Computed values

C19H12N2O2S (P-1) by r2SCAN+rVV10 -> distance to the next valence band 0.04 eV
KLiTe (P4/nmm) by r2SCAN+rVV10 shifted to the HSE06 gap -> refractive index at long wavelengths 2.10, electronic permittivity 4.43, refractive index at 589 nm 2.22, birefringence at long wavelengths 0.004, birefringence at 589 nm 0.006, Abbe number 12
Sr2MgBiSb (Cmc21) by r2SCAN + spin-orbit coupling -> valence spin splitting 20 meV, valence spin splitting coefficient α 0.69 eV Å, conduction spin splitting 0.00 meV, conduction spin splitting coefficient α 0.18 eV Å
Cs3RbAg2As2 (Pm) by r2SCAN+rVV10 -> energy above hull 4 meV/atom, cohesive energy 2.44 eV/atom, density 5.07 g/cm³
K3Y3TiS8 (R-3m) by HSE -> calculated band gap 2.27 eV
Sc3Zr2In (Pmc2_1) by r²SCAN -> magnetic moment 0.00 μB/atom
RaYbF5 (C2/c) by r²SCAN -> cohesive energy 5.27 eV/atom, density 7.61 g/cm³, formation energy with spin-orbit coupling -4.159 eV/atom
CsCaGaS3 (Cmcm) by r2SCAN+rVV10 -> electrons per atom (filled shells, Cs 5p) 6.0, band centre from the valence band top (filled shells, Cs 5p) -7.60 eV, electrons per atom (filled shells, Ga 4s) 1.0, band centre from the valence band top (filled shells, Ga 4s) -7.13 eV, electrons per atom (filled shells, Ga 4p) 1.8, electrons per atom (filled shells, S 3p) 5.0
C5H7BClNO2 (Pc) by r2SCAN+rVV10 shifted to the HSE06 gap -> onset of direct absorption at 1 per μm 4.55 eV, calculated onset above band gap 0.01 eV, onset of direct absorption at 10 per μm 4.61 eV, direct absorption at 589 nm 0.00 per μm, efficiency of an ideal solar cell 0.5 μm thick by direct absorption 0.0 %
ZnScMo3O8 (Cc) by r2SCAN+U -> electron effective mass 4.20 m_e
Ce2Sm2C2I2Br3 (C2/m) by r2SCAN+rVV10 -> net moment without the 4f moments of Sm 2.14 μB per formula unit, magnetisation without the 4f moments of Sm 0.080 T, spin polarisation at Fermi level percent without the 4f moments of Sm 8.0
Sc6Ru5In (Immm) by r²SCAN -> width of hyperbolic range 0.00 eV, mean interband ε2 from 800 to 2500 nm 43